{"formula": "HSe2Y", "sg": "P2_1/m, monoclinic", "case": "2D slab, 2 layers thick", "xc": "rVV10", "cleavage energy [J/m^2]": 0.3}
{"formula": "W3S4Te2", "sg": "Cm", "case": "sheet, 1 layer", "xc": "rVV10", "cleavage energy [J/m^2]": 0.5}
{"formula": "InSSb", "sg": "C2/m, monoclinic", "case": "2D slab, 4 layers thick", "xc": "PET-OMat-S+D3(BJ) (machine-learned potential)", "cleavage energy [J/m^2]": 0.4}
{"formula": "BiGaSb2Te6", "sg": "Cm, monoclinic", "case": "2D slab, 3 layers thick", "xc": "rVV10", "cleavage energy [J/m^2]": 0.4}
{"formula": "cadmium diiodide", "sg": "P-3m1, trigonal", "case": "2D slab, 3 layers thick", "xc": "HSE06+D3", "cleavage energy [J/m^2]": 0.1}
{"formula": "CrO5P", "sg": "P4/n, tetragonal", "case": "2D slab, 1L", "xc": "optPBE-vdW", "cleavage energy [J/m^2]": 0.4}
{"formula": "disodium hexachloropalladate", "sg": "R-3, rhombohedral", "case": "2D slab, 3 layers thick", "xc": "rVV10", "cleavage energy [J/m^2]": 0.3}
{"formula": "Ag2BrI", "sg": "P6_3mc, hexagonal", "case": "2D slab, 3 layers thick", "xc": "PET-OMAD-S+D3(BJ) (machine-learned potential)", "cleavage energy [J/m^2]": 0.5}
{"formula": "S5Se5Sn4Ti", "sg": "Cm, monoclinic", "case": "2D slab, 1L", "xc": "r²SCAN+D3(BJ)", "cleavage energy [J/m^2]": 0.3}
{"formula": "PtTe2", "sg": "P63mc", "case": "sheet, 3 layers", "xc": "r²SCAN+D3(BJ)", "cleavage energy [J/m^2]": 0.5}
{"formula": "S2SnZn", "sg": "Cm, monoclinic", "case": "2D slab, 1L", "xc": "r²SCAN+D3(BJ)", "cleavage energy [J/m^2]": 0.4}
{"formula": "Ga5InSSe5", "sg": "Cm, monoclinic", "case": "2D slab, 2 layers thick", "xc": "rVV10", "cleavage energy [J/m^2]": 0.3}
{"formula": "CuC4N2H4Cl2", "sg": "C2/m, monoclinic", "case": "2D slab, 2 layers thick", "xc": "r²SCAN+D3(BJ)", "cleavage energy [J/m^2]": 0.3}
{"formula": "ZrTeS4", "sg": "P2/m", "case": "sheet, 1 layer", "xc": "rVV10", "cleavage energy [J/m^2]": 0.4}
{"formula": "Pt3S4SeTe", "sg": "R3, rhombohedral", "case": "2D slab, 2 layers thick", "xc": "rVV10", "cleavage energy [J/m^2]": 0.6}
{"formula": "2H-stannic sulfide", "sg": "P-3m1, trigonal", "case": "2D slab, 2 layers thick", "xc": "PBEsol+D3", "cleavage energy [J/m^2]": 0.4}